At the r2SCAN+rVV10 level, BF3 on Si(100)-(2×1) where every dimer carries one OH on one atom and one H on the other, the OH always on the same side of the row (non-dissociative adsorption, θ = 0.85 nm⁻²) shows a ΔE_vac on adsorption of 0.65 eV.